{"formula": "ZnO (P63mc) with Ti on 1.39% of the Zn sites (5.9×10²⁰ cm⁻³)", "case": "periodic array of neutral dopants, at the undoped r2SCAN lattice", "xc": "DFT (r2SCAN)", "remark": "not checked against measurements", "mean linear lattice strain if the cell were freed [%]": 0.187, "lattice strain along c if the cell were freed [%]": 0.225, "lattice strain perpendicular to c if the cell were freed [%]": 0.167, "linear lattice strain per dopant density [Å³]": 3.17, "calculated change in the band gap from the dopants' lattice strain alone [eV]": -0.009}
{"formula": "Hf-doped 2H-MoTe2 (P63/mmc) with 4.17% of Mo sites substituted (5.4×10²⁰ cm⁻³)", "case": "bulk layered crystal, periodic array of neutral dopants, at the undoped r2SCAN+rVV10 lattice, site symmetry mm2", "xc": "r2SCAN+rVV10", "remark": "not checked against measurements; another form is close in energy, and other methods may prefer it", "mean linear lattice strain if the cell were freed [%]": 0.210, "lattice strain along c if the cell were freed [%]": -0.161, "lattice strain perpendicular to c if the cell were freed [%]": 0.395, "linear lattice strain per dopant density [Å³]": 3.88, "calculated change in the band gap from the dopants' lattice strain alone [eV]": -0.019}
{"formula": "GaN (P63mc) with Pb on 6.25% of the Ga sites (2.7×10²¹ cm⁻³)", "case": "periodic array of neutral dopants, at the undoped r2SCAN lattice", "xc": "DFT (r2SCAN)", "remark": "not checked against measurements", "mean linear lattice strain if the cell were freed [%]": 1.226, "lattice strain along c if the cell were freed [%]": 1.549, "lattice strain perpendicular to c if the cell were freed [%]": 1.064, "linear lattice strain per dopant density [Å³]": 4.46, "calculated change in the band gap from the dopants' lattice strain alone [eV]": -0.263}
{"formula": "N-doped 2H-MoTe2 (P63/mmc) with 1.56% of Te sites substituted (4.1×10²⁰ cm⁻³)", "case": "bulk layered crystal, periodic array of neutral dopants, at the undoped r2SCAN+rVV10 lattice", "xc": "r2SCAN+rVV10", "remark": "not checked against measurements", "mean linear lattice strain if the cell were freed [%]": -0.165, "lattice strain along c if the cell were freed [%]": 0.040, "lattice strain perpendicular to c if the cell were freed [%]": -0.267, "linear lattice strain per dopant density [Å³]": -4.06, "calculated change in the band gap from the dopants' lattice strain alone [eV]": 0.009}